{"formula": "Ta3B2", "sg": "P4/mbm, No. 127", "case": "neutral C interstitial (C_i), 30-atom cell, B-rich", "xc": "LDA", "remark": "doubtful: it includes the strain energy of another functional's geometry", "defect formation energy [eV]": 1.41}
{"formula": "TiSn2S3Se3", "sg": "P3m1, No. 156", "case": "neutral Sn vacancy (V_Sn) (site 1 of 2), 36-atom cell, from the pure elements", "xc": "r2SCAN", "remark": "doubtful: it includes the strain energy of another functional's geometry", "defect formation energy [eV]": 3.21}
{"formula": "SbNi2AlO6", "sg": "R3, No. 146", "case": "neutral Al vacancy (V_Al), 40-atom cell, from the pure elements", "xc": "PBE", "remark": "doubtful", "defect formation energy [eV]": 7.73}
{"formula": "MgGeN2", "sg": "P3m1, No. 156", "case": "neutral Ge-on-Mg antisite (Ge_Mg), 36-atom cell, from the pure elements", "xc": "PET-OMat-S+D3(BJ) (machine-learned potential)", "defect formation energy [eV]": 1.69}
{"formula": "Si2GeN4", "sg": "P1", "case": "neutral N vacancy (site 8 of 16), 28-atom cell, from the pure elements", "xc": "LAK", "remark": "doubtful: it includes the strain energy of another functional's geometry", "defect formation energy [eV]": 4.62}
{"formula": "Si2CGe", "sg": "Cm, No. 8", "case": "neutral Ge vacancy (V_Ge) (site 3 of 3), 36-atom cell, from the pure elements", "xc": "LDA", "remark": "doubtful", "defect formation energy [eV]": 0.99}
{"formula": "C15 ScAl2", "sg": "Fd-3m, No. 227", "case": "neutral Al vacancy (V_Al), 24-atom cell, Sc-rich", "xc": "PBEsol", "defect formation energy [eV]": 1.23}
{"formula": "2H-AlN", "case": "neutral N vacancy (V_N), 48-atom cell, Al-rich", "xc": "PET-OMat-S (machine-learned potential)", "defect formation energy [eV]": 1.53}
{"formula": "Ni2Al5", "sg": "P63/mmc", "case": "neutral N interstitial, 28-atom cell, Ni-rich", "xc": "SevenNet-l3i5 (machine-learned potential)", "defect formation energy [eV]": -0.67}
{"formula": "ordered Ta0.5Nb0.5P2", "sg": "Cm, No. 8", "case": "neutral Nb-on-Ta antisite (Nb_Ta), 36-atom cell, from the pure elements", "xc": "PBE", "defect formation energy [eV]": -0.07}
{"formula": "HfTa3C4", "sg": "R-3m", "case": "neutral Hf-on-Ta antisite (site 1 of 2), 32-atom cell, from the pure elements", "xc": "RPBE", "remark": "doubtful: it includes the strain energy of another functional's geometry", "defect formation energy [eV]": -0.69}
{"formula": "ordered Sn0.5Si1.5Ge3Pb", "sg": "P31m, No. 157", "case": "neutral Pb vacancy (V_Pb), 36-atom cell, from the pure elements", "xc": "LDA", "remark": "doubtful: it includes the strain energy of another functional's geometry", "defect formation energy [eV]": 0.82}
{"formula": "PtSeTe", "sg": "P3m1", "case": "neutral Te vacancy, 27-atom cell, from the pure elements", "xc": "PBEsol", "defect formation energy [eV]": 1.93}
{"formula": "CoNiSi4", "sg": "P4/mmm, No. 123", "case": "neutral Ni-on-Si antisite (Ni_Si), 24-atom cell, from the pure elements", "xc": "RPBE", "remark": "doubtful: it includes the strain energy of another functional's geometry", "defect formation energy [eV]": 0.87}
{"formula": "ordered Hf0.25Ti0.25Zr0.5O2", "sg": "I-42m, No. 121", "case": "neutral Ti-on-Zr antisite (Ti_Zr), 24-atom cell, from the pure elements", "xc": "r2SCAN", "defect formation energy [eV]": 1.51}
{"formula": "ordered GaSe0.625S0.375", "case": "neutral Ga vacancy (V_Ga) (site 1 of 8) in a sheet, 32-atom cell, from the pure elements", "xc": "PBEsol", "defect formation energy [eV]": 2.64}
{"formula": "skutterudite NiP3", "case": "neutral Ni vacancy (V_Ni), 32-atom cell, Ni-rich", "xc": "MACE-MPA-0 (machine-learned potential)", "defect formation energy [eV]": 2.64}
{"formula": "ordered In0.375Ga0.625As", "sg": "Amm2, No. 38", "case": "neutral In-on-As antisite (In_As) (site 1 of 5), 32-atom cell, from the pure elements", "xc": "WC", "remark": "doubtful: it includes the strain energy of another functional's geometry", "defect formation energy [eV]": 2.33}
{"formula": "Ni3Si", "sg": "Pm-3m, No. 221", "case": "neutral Si-on-Ni antisite (Si_Ni), 32-atom cell, Si-rich", "xc": "LDA", "remark": "doubtful: it includes the strain energy of another functional's geometry", "defect formation energy [eV]": -0.54}
{"formula": "SnGa4Se7", "sg": "Pc", "case": "neutral Ga vacancy (site 3 of 4), 24-atom cell, from the pure elements", "xc": "WC", "remark": "doubtful: it includes the strain energy of another functional's geometry", "defect formation energy [eV]": 2.79}
{"formula": "W2S3Se", "sg": "P-6m2", "case": "neutral W vacancy (site 2 of 3), 36-atom cell, from the pure elements", "xc": "optB88-vdW", "remark": "doubtful: it includes the strain energy of another functional's geometry", "defect formation energy [eV]": 4.59}
{"formula": "Zr2CN", "sg": "P4/mmm, No. 123", "case": "neutral Zr vacancy (V_Zr) (next to 2 C and 4 N), 32-atom cell, from the pure elements", "xc": "PBE", "remark": "doubtful: it includes the strain energy of another functional's geometry", "defect formation energy [eV]": 5.07}
{"formula": "ordered SnSe0.5S1.5", "case": "neutral Se vacancy (V_Se) in a sheet, 36-atom cell, from the pure elements", "xc": "PET-OMat-S (machine-learned potential)", "remark": "doubtful: the cell's symmetry or starting geometry may have kept it from a lower structure", "defect formation energy [eV]": 1.80}
{"formula": "In3Ga4P5As2", "sg": "Cm, No. 8", "case": "neutral As-on-Ga antisite (As_Ga) (site 2 of 4), 28-atom cell, from the pure elements", "xc": "PBEsol", "remark": "doubtful: it includes the strain energy of another functional's geometry", "defect formation energy [eV]": 2.22}